Calculated properties

O8P2SnSr (C2/c); r2SCAN meta-GGA; formation enthalpy -2.58 eV per atom
F5GaMg (P1); r2SCAN0; formation enthalpy -3.36 eV per atom
AuNbPd6 (P4/mmm); r2SCAN meta-GGA; formation enthalpy -0.33 eV per atom
Ba12Ir2Au5 (C2/m); r2SCAN meta-GGA; formation enthalpy -0.51 eV per atom
tetragonal S2Si; r2SCAN meta-GGA; formation enthalpy -0.74 eV per atom [experiment: S2Si (Ibam): formation enthalpy = -250.6 kJ/mol (298 K)]
Li4O4Ti (Cmcm); r2SCAN+rVV10; formation enthalpy -2.61 eV per atom
Bi2In2Se5 (P-3m1); r2SCAN+rVV10; formation enthalpy -0.48 eV per atom
CuO6P2 (C2/c); r2SCAN meta-GGA; formation enthalpy -1.96 eV per atom
Mn3Zn11 (Immm); r2SCAN meta-GGA; formation enthalpy -0.03 eV per atom
BCoMo (Pnma); r2SCAN meta-GGA; formation enthalpy -0.38 eV per atom
Au4Ca3 (R-3); r2SCAN+rVV10; formation enthalpy -0.79 eV per atom
Cu4InZr (F-43m); r2SCAN+rVV10; formation enthalpy -0.17 eV per atom
Ag2GaInSe4 (I-4); HSE06+D3; formation enthalpy -0.51 eV per atom
AgAlBr4 (P-42c); HSE06 hybrid DFT; formation enthalpy -1.06 eV per atom
Ca2Pd2Cd (C2/c); r2SCAN meta-GGA; formation enthalpy -0.67 eV per atom
K3GaO3 (C2/m); r2SCAN meta-GGA; formation enthalpy -1.78 eV per atom